[r2SCAN+rVV10 on rescaled r2SCAN geometries] zirconium disilicide in Cmcm, migration of the phosphorus interstitial, at rest P takes a site of Si and pushes that atom out (remark: not checked against measurements; a lower path may have been missed): classical (010) in-plane migration barrier (no ZPE) = 1.16 eV, Em in the (010) plane (incl. r2SCAN ZPE) = 1.14 eV